r2SCAN predicts that the (116) surface of tetragonal Bi2ZnCa (I4/mmm) has a specific surface energy of 0.43 J m⁻².

r2SCAN predicts that the (130) surface of V20RuSi4C7 (Cmm2) (remark: perhaps lowered by a distortion) has a specific surface energy of 2.79 J m⁻².